Calculated properties

wurtzite AlN, Ni_Al center, charge -2, spin 1/2, about Cs symmetry, nucleus: Al with 4 N at 1.83 to 1.91 Å, 3.1 Å from the atom with the most spin, mean of 2 alike by PBEsol on HSE06 geometries (remark: the isotropic part lacks core polarization) → ²⁷Al Fermi contact coupling A_iso 6.38 MHz, ²⁷Al anisotropic hyperfine constant b (A∥ = a + 2b) 0.73 MHz